Calculated properties

HfO₂ in Pca2₁, strontium–fluorine defect pair (Sr_Hf–F_O), charge 0, spin 1/2, on the O site with 3 Hf at a mean 2.10 Å, about C1 symmetry, nucleus: Hf with 7 O at 2.01 to 2.33 Å, 2.08 Å from the atom with the most spin | HSE06 (remark: this charge is never the stable one; the electron may be partly the host's own; the isotropic part lacks core polarization) | smallest-magnitude principal value of the ¹⁷⁷Hf hyperfine tensor -23.2 MHz | principal component of A(¹⁷⁷Hf) with the second-largest magnitude -23.8 MHz | ¹⁷⁷Hf HFC principal value Aii (greatest in magnitude) -26.4 MHz